{"compound": "polar orthorhombic (Pca21) Hf0.5Zr0.5O2 with Be on 3.12% of the cation sites and compensating vacancies on 1.56% of the O sites", "system": "(001) film at -2% biaxial strain, one quasi-random Zr16Hf15BeO63 cell, uniform polarization reversal through the tetragonal structure", "method": "r2SCAN+rVV10", "remark": "not checked against measurements", "ΔEsw (switching barrier) [meV per formula unit]": 43.6, "E_reversed − E_initial (dopants fixed in place) [meV per formula unit]": 17.1, "Ps = ΔP/2 along the c axis [μC cm⁻²]": 50.6}
{"compound": "wurtzite GaN with 25% Sr and 25% Zr on the cation sublattice", "system": "stress-free, one Ga24Sr12Zr12N48 SQS, most favourable unconstrained ferroelectric reversal path identified in a cell of 48 f.u.", "method": "r2SCAN+rVV10", "remark": "not checked against measurements", "ΔEsw (switching barrier) [meV per formula unit]": 26.8}
{"compound": "wurtzite AlN with Zn on 16.7% of the cation sites and Hf on 16.7% of the cation sites", "system": "(0001) film at -2% biaxial strain, one quasi-random Al32Zn8Hf8N48 cell, uniform polarization reversal through the layered hexagonal structure", "method": "LDA", "remark": "not checked against measurements", "ΔEsw (switching barrier) [meV per formula unit]": 432.9, "E_reversed − E_initial (dopants fixed in place) [meV per formula unit]": -8.2, "Ps = ΔP/2 along the c axis [μC cm⁻²]": 133.3}
{"compound": "Hf0.5Zr0.5O2:(Mg,Ta) in the polar Pca2₁ phase, on 6.25% and 12.5% of cation sites respectively", "system": "zero pressure, single Hf13Zr13Ta4Mg2O64 SQS realization, uniform (no nucleation or domain walls) switching through the tetragonal phase", "method": "r2SCAN+rVV10", "remark": "not checked against measurements; the tetragonal structure is distorted", "ΔEsw (switching barrier) [meV per formula unit]": 55.9, "E_reversed − E_initial (dopants fixed in place) [meV per formula unit]": -8.4, "Ps = ΔP/2 along the c axis [μC cm⁻²]": 52.2}
{"compound": "Pca21-phase HfO2 doped with 3.12% La and 3.12% Y (cation-site basis) and containing 1.56% compensating O vacancies (O-site basis)", "system": "stress-free, one Hf30LaYO63 SQS, most favourable unconstrained ferroelectric reversal path identified in a cell of 32 f.u.", "method": "HSE06 on r2SCAN+rVV10 geometries", "remark": "not checked against measurements", "ΔEsw (switching barrier) [meV per formula unit]": 58.4}
{"compound": "wurtzite AlN with 8.33% Zn and 8.33% Ti on the cation sublattice", "system": "(0001) film under -2% biaxial strain, one quasirandom Al40Zn4Ti4N48 supercell, lowest of the unconstrained polarization-reversal paths found, 48 f.u. reversed", "method": "LDA", "remark": "not checked against measurements", "ΔEsw (switching barrier) [meV per formula unit]": 92.8}
{"compound": "polar orthorhombic (Pca21) Hf0.5Zr0.5O2 with Mg on 6.25% of the cation sites and compensating vacancies on 3.12% of the O sites", "system": "(001) film at +2% biaxial strain, one quasi-random Hf15Zr15Mg2O62 cell, uniform polarization reversal with oxygen crossing the cation planes, through Pbcm", "method": "HSE06 on r2SCAN+rVV10 geometries", "remark": "not checked against measurements", "ΔEsw (switching barrier) [meV per formula unit]": 182.9}
{"compound": "wurtzite AlN with 4.17% Be and 4.17% Sn on the cation sublattice", "system": "zero pressure, single Al44Be2Sn2N48 SQS realization, uniform (no nucleation or domain walls) switching through the layered hexagonal structure", "method": "PBEsol", "remark": "not checked against measurements", "ΔEsw (switching barrier) [meV per formula unit]": 214.6, "E_reversed − E_initial (dopants fixed in place) [meV per formula unit]": 1.5, "Ps = ΔP/2 along the c axis [μC cm⁻²]": 133.8}
{"compound": "vacancy-compensated Zn-doped Pca2₁ ZrO2, Zn on 3.12% of cation sites and vacancies on 1.56% of O sites", "system": "(001) film under +2% biaxial strain, one quasirandom Zr31ZnO63 supercell, lowest of the unconstrained polarization-reversal paths found, 32 f.u. reversed", "method": "LDA", "remark": "not checked against measurements; the path passes a structure below both polar states", "ΔEsw (switching barrier) [meV per formula unit]": 15.8}
{"compound": "wurtzite ZnS with Cd on 25% of the cation sites", "system": "stress-free, one quasi-random Zn36Cd12S48 cell, lowest unconstrained path found for polarization reversal in 48 formula units", "method": "r2SCAN+rVV10", "remark": "not checked against measurements", "ΔEsw (switching barrier) [meV per formula unit]": 81.8}
{"compound": "polar orthorhombic (Pca21) ZrO2 with Ce on 12.5% of the cation sites", "system": "(111) film at -2% biaxial strain, one quasi-random Zr28Ce4O64 cell, uniform polarization reversal with oxygen crossing the cation planes, through Pbcm", "method": "r2SCAN", "remark": "not checked against measurements", "ΔEsw (switching barrier) [meV per formula unit]": 131.7, "E_reversed − E_initial (dopants fixed in place) [meV per formula unit]": 6.6, "Ps = ΔP/2 along the c axis [μC cm⁻²]": 70.9}
{"compound": "vacancy-compensated Sc-doped Pca2₁ HfO2, Sc on 6.25% of cation sites and vacancies on 1.56% of O sites", "system": "(001) epitaxial film, biaxial strain of +2%, alloy modelled by one Hf30Sc2O63 SQS, spatially uniform switching by oxygen transit through the metal planes, via Pbcm", "method": "r2SCAN", "remark": "not checked against measurements", "ΔEsw (switching barrier) [meV per formula unit]": 185.5, "E_reversed − E_initial (dopants fixed in place) [meV per formula unit]": 2.3, "Ps = ΔP/2 along the c axis [μC cm⁻²]": 71.7}
{"compound": "polar orthorhombic (Pca21) ZrO2 with S on 1.56% of the anion sites", "system": "Pbcm-mediated uniform switching, O displaced through the metal planes, Zr32O63S supercell, no external stress", "method": "r2SCAN+rVV10", "remark": "not checked against measurements", "ΔEsw (switching barrier) [meV per formula unit]": 112.7, "E_reversed − E_initial (dopants fixed in place) [meV per formula unit]": 0.1, "Ps = ΔP/2 along the c axis [μC cm⁻²]": 63.2}
{"compound": "cerium-doped Hf0.5Zr0.5O2 in the polar Pca2_1 phase, Ce on 12.5% of cation sites", "system": "uniform switching through the tetragonal structure, (001) film, ε_biax = 0%, one quasirandom Hf14Zr14Ce4O64 cell", "method": "r2SCAN", "remark": "not checked against measurements", "ΔEsw (switching barrier) [meV per formula unit]": 43.6, "E_reversed − E_initial (dopants fixed in place) [meV per formula unit]": 3.5, "Ps = ΔP/2 along the c axis [μC cm⁻²]": 46.2}
{"compound": "Hf0.5Zr0.5O2:(Mg,Ta) in the polar Pca2₁ phase, on 3.12% and 6.25% of cation sites respectively", "system": "zero pressure, single Zr15Hf14Ta2MgO64 SQS realization, uniform (no nucleation or domain walls) switching through the tetragonal phase", "method": "LDA", "remark": "not checked against measurements", "ΔEsw (switching barrier) [meV per formula unit]": 53.5, "E_reversed − E_initial (dopants fixed in place) [meV per formula unit]": -1.0, "Ps = ΔP/2 along the c axis [μC cm⁻²]": 56.7}
{"compound": "vacancy-compensated In-doped Pca2₁ HfO2, In on 6.25% of cation sites and vacancies on 1.56% of O sites", "system": "(001) epitaxial film, biaxial strain of +2%, alloy modelled by one Hf30In2O63 SQS, spatially uniform switching by oxygen transit through the metal planes, via Pbcm", "method": "HSE06 on r2SCAN+rVV10 geometries", "remark": "not checked against measurements", "ΔEsw (switching barrier) [meV per formula unit]": 214.1}